Q: What does rev-vdW-DF2//r²SCAN+rVV10 give for the CF$_{3}$COOH/amorphous SiO$_{2}$ adsorption system, dried surface with strained, exposed silicon and 1.4 free OH per nm² (coverage 0.69 per nm², reacted: split into C2O2F3 (on Si) and H (on O), 1 O-H bond opened) (remark: the same calculation in r2SCAN+rVV10 missed its lab check; one small patch, and a learned potential made the glass; the surface is metastable, as it has a lower form; other products may be lower)?
A: The reactive adsorption energy from the gas (negative if exothermic) is -2.04 eV.

Task: estimate the r²SCAN+rVV10 result for hexafluorobutadiene adsorbed on Si0.5Ge0.5(100)-(2×1), with one H on each dimer atom (coverage 0.82 per nm², reacted: 1 of its C on 1 Ge, 1 of its C on 1 Si, inserted into a surface bond, and in the surface 1 Ge-Si bond opened) (remark: not checked against measurements; one random arrangement of the alloy; other products may be lower).
Answer: reactive adsorption energy from the gas (negative if exothermic) -1.05 eV

Task: estimate the vdW-DF2 result for SiMe2(NMe2)2 adsorbed on TiN(111), with a full layer of O in the places of the next N, and H on one O in three (coverage 1.08 per nm², reacted: SiC6H19N2 (with H from the surface, unbound)) (remark: not checked against measurements; an idealized termination; other products may be lower).
Answer: reactive adsorption energy from the gas (negative if exothermic) -1.13 eV

Task: estimate the r²SCAN+rVV10 result for ClF$_{3}$ on amorphous Si$_{3}$N$_{4}$ (4.3 NH$_{2}$ and 4.3 NH per nm²) (coverage 0.86 per nm², reacted: split into FCl (unbound) and 2 × F (on Si), 2 Cl-F bonds opened) (remark: not checked against measurements; one small patch, and a learned potential made the glass; the surface is metastable, as it has a lower form; other products may be lower).
Answer: reactive adsorption energy from the gas (negative if exothermic) -4.44 eV